Calculated properties

Crystal & Case & Method & Remark & Result \\
\hline
amorphous HfO$_{2}$ with 6.7 OH/nm² & trimethylindium adsorbed on a full inhibitor layer of (dimethylamino)trimethylsilane (bound by SiMe3(NMe2) + H* → SiC3H9* + C2H7N; 2.5 per nm²), in-plane cell area 1.19 nm² & ωB97M-V//r2SCAN+rVV10 & not checked against measurements; one patch of a glass that a learned potential made & molecular adsorption energy (negative if bound) -0.89 eV \\
clean tungsten (110) surface & tricarbonyl(trimethylenemethane)ruthenium adsorbed on a full inhibitor layer of butanal (bound by butanal → C4H7O* + ½ H2; 4.0 per nm²), less one molecule per cell,, 10 Pa gas pressure, 1.48 nm² cell & transition-state theory on rev-vdW-DF2//r2SCAN+rVV10 & not checked against measurements; it binds more strongly between the inhibitors; with estimated vibrations & log10 of the equilibrium fractional coverage by the intact molecule, ignoring reactions (250 °C) -6.9 \\
clean ruthenium (0001) surface & reaction Ru(acac)3 → Ru(acac)2* + acac* (Ru(acac)3 = tris(acetylacetonato)ruthenium) at a full inhibitor layer of aniline (bound by aniline → C6H6N* + ½ H2; 1.9 per nm²), in-plane cell area 1.57 nm² & r2SCAN+rVV10 & not checked against measurements & reaction energy (from the separated reactants to the adsorbed products) -0.34 eV \\
amorphous SiO$_{2}$ with 4.1 OH/nm² & reaction O-H* + Ru(EtCp)2 → O-Ru(EtCp)* + EtCpH (Ru(EtCp)2 = bis(ethylcyclopentadienyl)ruthenium) at a full inhibitor layer of phenylphosphonic acid (bound by PhPO3H2 + OH* → PC6H6O3* + H2O; 3.4 per nm²), in-plane cell area 1.45 nm² & optB88-vdW//r2SCAN+rVV10 & not checked against measurements; a structure isn't fully relaxed; from a constrained structure, not a true saddle; one patch of a glass that a learned potential made; the slab has a lower form & transition-state energy (relative to the separated reactants) 9.37 eV; activation barrier (from the adsorbed state) 10.25 eV \\
clean TiN(100) & reaction [C6H6N]* + Cu(dmap)2 → dmap* + [C6H6N]Cu(dmap) (Cu(dmap)2 = bis(1-dimethylamino-2-propoxo)copper) at a full inhibitor layer of aniline (bound by aniline → C6H6N* + ½ H2; 4.5 per nm²), in-plane cell area 1.78 nm² & optB88-vdW//r2SCAN+rVV10 & not checked against measurements; from a constrained structure, not a true saddle; its electronic state is in doubt & transition-state energy (relative to the separated reactants) 4.39 eV; activation barrier (from the adsorbed state) 5.37 eV \\
clean copper (111) surface & reaction Ru(tmm)(CO)3 → Ru(tmm)(CO)2* + CO* (Ru(tmm)(CO)3 = tricarbonyl(trimethylenemethane)ruthenium) at a full inhibitor layer of 1,2,4-triazole (bound by triazole → C2H2N3* + ½ H2; 5.4 per nm²), less one molecule per cell,, 10 Pa gas pressure, 1.48 nm² cell & transition-state theory on rev-vdW-DF2//r2SCAN+rVV10 & not checked against measurements; a spectator ligand has slipped on or left its metal; from a constrained structure, not a true saddle; the inhibitors move aside, over an unknown barrier; the product can fall back, so it assumes a further step that takes 1 s; with estimated vibrations & log10 of the net rate per site in s⁻¹, ignoring competing reactions (150 °C) -26.0; log10 of the net rate per site in s⁻¹, ignoring competing reactions (250 °C) -23.5; log10 of the net rate per site in s⁻¹, ignoring competing reactions (350 °C) -21.9 \\
β-Si$_{3}$N$_{4}$(0001) with Si-H and NH surface densities of 6.0 and 6.0 nm⁻² & reaction N-H* + Hf(NMe2)4 → N-Hf(NMe2)3* + HNMe2 (Hf(NMe2)4 = tetrakis(dimethylamido)hafnium), in-plane cell area 1.50 nm² & ωB97M-V//r2SCAN+rVV10 & not checked against measurements & reaction energy (from the separated reactants to the separated products) -0.45 eV; reaction energy (from the separated reactants to the separated products, with the surface annealed) -0.83 eV \\
Si(100)-(2×1), with one OH and one H on each dimer, and every OH on the same side of the row & RuO4 adsorbed, 1.18 nm² cell, gas at 10 Pa & transition-state theory on rev-vdW-DF2//r2SCAN+rVV10 & not checked against measurements; a lower, reacted state exists; an electron probably moves on adsorption & log10 of the equilibrium fractional coverage by the intact molecule, ignoring reactions (250 °C) -6.0 \\
MoO$_{2}$Br$_{2}$-reacted amorphous MoO$_{3}$ (4.1 OH/nm², molybdenum native-oxide model), i.e. after O-H* + MoO$_{2}$Br$_{2}$ → O-MoO$_{2}$Br* + HBr & reaction MoO2Br* + H2 → (MoO2Br·H2)* (with its H-H bond parted), in-plane cell area 1.46 nm² & r2SCAN+rVV10 & one patch of a glass that a learned potential made; the path was followed in a higher electronic state; the precursor's own reaction is doubtful & length of the new H-O bond in the product (shorter of two) 0.97 Å; length of the new H-O bond in the product (longer of two) 0.98 Å \\